Simulation summary

With r2SCAN+rVV10, we obtain for cubic Fe (110) covered by cubic Laves phase ScNi$_{2}$ (110) a work of separation of 4.30 J/m², a shortest distance across of 2.18 Å and a contact potential of -0.807 eV.
With r2SCAN+rVV10, we obtain for Rh(001) on HfO2(110) (polar orthorhombic hafnia structure) (remark: this method failed a lab check: a work of adhesion's change between two substrates) a work of separation of 1.83 J/m², a work of adhesion (at most twice the metal's surface energy) of 1.83 J/m² and a contact angle of 114 degrees.
With r2SCAN+rVV10, we obtain for rhombohedral InF$_{3}$ (11$\bar{2}$0) covered by cubic BaZrO$_{3}$ (100) a work of separation of 1.21 J/m², a shortest distance across of 2.03 Å and an interface dipole of -1.73 eV.
With r2SCAN+rVV10, we obtain for Pm-3m CsCl(110) on Cmc21 BaMgF4(010) a work of separation of 0.619 J/m², a shortest distance across of 2.85 Å and an interface dipole of -0.984 eV.